{"formula": "Nb4VN5", "sg": "P-6m2, No. 187", "case": "neutral v_V defect, 40-atom supercell", "xc": "r2SCAN", "density of states within about 0.4 eV of the Fermi level [states/eV per atom]": 0.262, "spin polarisation near the Fermi level [%]": 29.67, "net spin moment of the cell [μB]": 1.771, "largest spin moment on one atom [μB]": 0.600}